[r2SCAN+rVV10] (100) VTe4 surface in P4/mcc, #124, outermost layer Te, subsurface Te and V, from the bulk band edges: IP = 4.73 eV
[HSE06] (100) Cs3BiO3 surface in P2_13, #198, outermost layer Cs2O, subsurface O, from the bulk band edges: IP = 4.06 eV
[HSE06] (001) C16H12CdN10S2 surface in P-1, #2, outermost layer H, subsurface CH, H, a half layer of C, a half layer of C, N, C and C, from the bulk band edges: IP = 5.45 eV
[r2SCAN] (31-1) Ba2Ti3O8 surface in C2/m, #12, outermost layer O, subsurface O and Ti, from the bulk band edges: IP = 5.89 eV
[HSE06] BaSr3Ti4O12 in P4/mmm, (101) surface, ending in O (out of SrO) over TiO (out of TiO2), O (out of SrO), TiO (out of TiO2) and BaO, from the bulk band edges: IP = 7.30 eV
[r2SCAN+rVV10] (010) MgCdTe2 surface in Pmn2_1, #31, outermost layer CdTe, subsurface CdTe, from the bulk band edges: IP = 5.77 eV
[HSE06] (210) cubic barium zirconium oxide surface in Pm-3m, #221, outermost layer BaO, subsurface ZrO2, from the bulk band edges: IP = 5.17 eV
[r2SCAN] (120) LT-zirconium(IV) molybdate surface, outermost layer O, subsurface O, O (out of MoO), a half layer of O, MoO, Mo (out of MoO), Zr and O, from the bulk band edges: IP = 9.13 eV
[HSE06] (001) CaPb2UO6 surface in P2_1/c, #14, outermost layer PbO, subsurface O, from the bulk band edges: IP = 6.08 eV
[HSE06] ScF3 in P6/mmm, (21-30) surface, ending in half a plane of ScF over F, from the bulk band edges: IP = 11.74 eV
[r2SCAN] ZnAlON in Pca21, (100) surface, ending in ZnAlON over ZnAlON, from the bulk band edges: IP = 6.23 eV
[HSE06] (001) La3BiO7 surface in Cmcm, #63, outermost layer La2O3, subsurface 2 O, from the bulk band edges: IP = 4.82 eV
[HSE06] (11-22) SrSiTeO6 surface in P312, #149, outermost layer O, subsurface O, from the bulk band edges: IP = 8.39 eV
[r2SCAN] (102) BaAgSF surface in P4/nmm, #129, outermost layer AgF, subsurface BaS, from the bulk band edges: IP = 4.28 eV
[HSE06] rubidium ruthenate(VI) in Pnma, #62, (010) slab, outermost layer O, subsurface Rb2RuO2, from the bulk band edges: IP = 5.57 eV
[HSE06] (001) nickel(II) niobate surface in P4_2/mnm, #136, outermost layer a half layer of NiO2, subsurface NbO2, from the bulk band edges: IP = 7.04 eV
[HSE06] Hf2Pd2InSb in I-42d, (001) surface, ending in Hf2InSb over 2 Pd, from the bulk band edges: IP = 4.38 eV
[r2SCAN] (0001) CaGa2As2 surface in P6_3/mmc, #194, outermost layer Ga, subsurface As, from the bulk band edges: IP = 4.07 eV
[HSE06] C12H10Cl3N2Sb in P-1, (1-10) surface, ending in H over Cl, from the bulk band edges: IP = 6.18 eV
[HSE06] (100) CsCoCl3·2H2O surface in Pcca, #54, outermost layer H, subsurface Cl, from the bulk band edges: IP = 7.36 eV
[r2SCAN+U] MnSb2O4 in P42/mbc, (210) surface, ending in half a plane of Mn over SbO2, from the bulk band edges: IP = 4.69 eV
[r2SCAN+rVV10] (10-11) yttrium triiodide surface in R-3, #148, outermost layer I, subsurface I and Y, from the bulk band edges: IP = 7.13 eV
[HSE06] CuScOSe in P4/nmm, (101) surface, ending in Se over CuO, from the bulk band edges: IP = 6.02 eV
[HSE06] (001) AuIn5Te8 surface in C2, #5, outermost layer Te, subsurface AuIn, from the bulk band edges: IP = 5.56 eV
[HSE06] (0001) AgZnScF6 surface in P-31c, #163, outermost layer a half layer of Ag, subsurface 3 F, from the bulk band edges: IP = 7.61 eV
[HSE06] (110) MgCd7Te8 surface in F-43m, #216, outermost layer Cd4Te4, subsurface MgCd3Te4, from the bulk band edges: IP = 5.85 eV
[r2SCAN] (10-10) zinc monoxide surface in P6_3mc, #186, outermost layer ZnO, subsurface Zn2O2, from the bulk band edges: IP = 6.02 eV [observed: ZnO (zincite, P63mc): ionisation energy 7.8 eV (film, nanostructure, nanocrystalline coating, surface not cleaned in vacuum, XPS valence band edge)]
[r2SCAN+rVV10] Ba3TaAs3O in Pnma, (010) surface, ending in Ba over As, from the bulk band edges: IP = 3.36 eV
[r2SCAN+rVV10] (0001) Bi4In2S9 surface in P-3c1, #165, outermost layer In, subsurface 3 S, from the bulk band edges: IP = 6.41 eV
[r2SCAN] (11-20) La3ScO6 surface in R-3, #148, outermost layer a half layer of La, subsurface O, from the bulk band edges: IP = 3.38 eV
[HSE06] red lead (Pb3O4), (100) slab, outermost layer Pb (out of PbO2), subsurface 2 O (out of PbO2) and Pb, from the bulk band edges: IP = 5.24 eV
[r2SCAN] Sr2CuGaO3S in P4/nmm, (100) surface, ending in Sr2CuGaO3S over Sr2CuGaO3S, from the bulk band edges: IP = 3.44 eV